{"formula": "HF2⁻-mediated Y–O bond cleavage in the Y(OH)2(H2O)-OSi(OH)3 cluster model of yttrium silicate in aqueous solution", "case": "3 further explicit waters, etchant at 1 mol/L, a path on which the metal first binds the new group", "xc": "ωB97M-V/C-PCM//B3LYP-D4", "remark": "this method missed its lab check; the change with temperature is unreliable; the metal has fewer neighbors than in many solids, so may react far more easily than its film; the metal may hold too few waters; ωB97M-V's barriers on metals are below measured ones; forms with a further bridge, which can be much lower, were left out", "log10 of the pseudo-first-order Eyring rate constant per bond in s⁻¹ at 80 °C and 1 mol/L etchant": 3.4}
{"formula": "the aqueous cleavage of the Si-N bond of Si(NHSiH3)3-NH2 (a cluster model of silicon nitride) by HO2⁻ (keeping its O-O bond)", "case": "3 further explicit waters, etchant at 1 mol/L, associative path", "xc": "LC-ωPBE-D3(BJ)/SMD//B3LYP-D4", "remark": "this method missed its lab check; the change with temperature is unreliable; ωB97M-V's Si-N barriers are far below those from measured etch rates", "log10 of the pseudo-first-order Eyring rate constant per bond in s⁻¹ at 80 °C and 1 mol/L etchant": 3.0}
{"formula": "the aqueous cleavage of the Si-O bond of Si(OH)2F-OSi(OH)3 (a cluster model of SiO2) by water (helped by NH3)", "case": "3 further explicit waters, etchant at 1 mol/L, associative path", "xc": "LC-ωPBE-D3(BJ)/SMD//B3LYP-D4", "remark": "this method missed its lab check; the change with temperature is unreliable", "log10 of the pseudo-first-order Eyring rate constant per bond in s⁻¹ at 80 °C and 1 mol/L etchant": 4.7}
{"formula": "water-induced Ge–Ge bond scission in the GeH(GeH3)F-GeH3 cluster model of germanium in aqueous solution", "case": "3 further explicit waters, in pure water, associative path", "xc": "ωB97M-V/C-PCM//B3LYP-D4", "remark": "this method missed its lab check; the change with temperature is unreliable; ωB97M-V's barriers for Ge and SiGe are far above those from measured etch rates", "per-bond log10 TST rate (rate in s⁻¹) in water alone at T = 80 °C": -11.1, "per-bond log10 TST rate (rate in s⁻¹) in water alone at T = 160 °C": -8.1}
{"formula": "aqueous cleavage of the Si-H bond of Si(BH3⁻)(SiH3)(OH)-H (a cluster model of silicon with boron) by HF", "case": "3 further explicit waters, etchant at 1 mol/L, associative path", "xc": "DLPNO-CCSD(T)/CBS//B3LYP-D4 plus ωB97M-V/SMD solvation", "remark": "this method missed its lab check; the change with temperature is unreliable", "log10 of the pseudo-first-order Eyring rate constant per bond in s⁻¹ at 80 °C and 1 mol/L etchant": -6.8}
{"formula": "aqueous cleavage of the Si-Si bond of Si(OH)-Si at a corner of a ten-atom cage cut from silicon and capped with H, as on a (111) face (a cluster model of silicon) by HF", "case": "3 further explicit waters, etchant at 1 mol/L, associative path", "xc": "LC-ωPBE-D3(BJ)/SMD//B3LYP-D4", "remark": "this method missed its lab check; the change with temperature is unreliable; rough, as its top isn't a saddle", "log10 of the pseudo-first-order Eyring rate constant per bond in s⁻¹ at 80 °C and 1 mol/L etchant": -4.7}
{"formula": "reaction Si(GeH3)(OH)2-GeH3 + HO2⁻ (aq, Si-Ge cleavage, anion O-O bond kept, SiGe cluster model)", "case": "3 further explicit waters, etchant at 1 mol/L, associative path", "xc": "ωB97M-V/C-PCM//B3LYP-D4", "remark": "this method missed its lab check; the change with temperature is unreliable; ωB97M-V's barriers for Ge and SiGe are far above those from measured etch rates", "log10 of the pseudo-first-order Eyring rate constant per bond in s⁻¹ at 80 °C and 1 mol/L etchant": 8.0}
{"formula": "Si-F cleavage by OH⁻(aq) in Si(OH)2F-F", "case": "3 further explicit waters, etchant at 1 mol/L, associative path", "xc": "DLPNO-CCSD(T)/CBS//B3LYP-D4 plus ωB97M-V/SMD solvation", "remark": "this method missed its lab check; the change with temperature is unreliable", "log10 of the pseudo-first-order Eyring rate constant per bond in s⁻¹ at 80 °C and 1 mol/L etchant": 4.0}
{"formula": "water-induced Si–N bond scission in aqueous Si(NH2)3-NHCH3 (a molecular model of SiCN)", "case": "3 further explicit waters, in pure water, associative path", "xc": "DLPNO-CCSD(T)/CBS//B3LYP-D4 plus ωB97M-V/SMD solvation", "remark": "this method missed its lab check; the change with temperature is unreliable; ωB97M-V's Si-N barriers are far below those from measured etch rates", "per-bond log10 TST rate (rate in s⁻¹) in water alone at T = 80 °C": 1.1, "per-bond log10 TST rate (rate in s⁻¹) in water alone at T = 160 °C": 1.8}
{"formula": "the aqueous cleavage of the Si-O bond of Si(OH)3-OSi(OH)3 (a cluster model of SiO2) by HF with acetic acid", "case": "3 further explicit waters, etchant at 1 mol/L, its parts already together, associative path", "xc": "ωB97M-V/C-PCM//B3LYP-D4", "remark": "this method missed its lab check; the change with temperature is unreliable", "log10 of the per-bond transition state theory rate in s⁻¹ at 80 °C with 1 M preformed etchant complex": 2.3}
{"formula": "the aqueous oxidation of the Ge-Ge bond of GeF3-GeH3 (a cluster model of germanium) by peracetic acid", "case": "3 further explicit waters, etchant at 1 mol/L, multistep oxidation", "xc": "ωB97M-V/C-PCM//B3LYP-D4", "remark": "this method missed its lab check; the change with temperature is unreliable; B3LYP-D4 and ωB97M-V disagree, so the saddle may be misplaced; ωB97M-V's barriers for Ge and SiGe are far above those from measured etch rates", "log10 of the pseudo-first-order Eyring rate constant per bond in s⁻¹ at 80 °C and 1 mol/L etchant": -0.2}
{"formula": "aqueous cleavage of the Al-N bond of [Al(OH)3-NH2]⁻ (a cluster model of AlN in an alkali) by HF with H3O⁺", "case": "3 further explicit waters, etchant at 1 mol/L, its parts already together, a path on which the metal first binds the new group", "xc": "r2SCAN-D4/SMD//B3LYP-D4", "remark": "this method missed its lab check; the change with temperature is unreliable; the metal has fewer neighbors than in many solids, so may react far more easily than its film; the metal may hold too few waters; ωB97M-V's barriers on metals are below measured ones", "log10 of the per-bond transition state theory rate in s⁻¹ at 80 °C with 1 M preformed etchant complex": 8.8}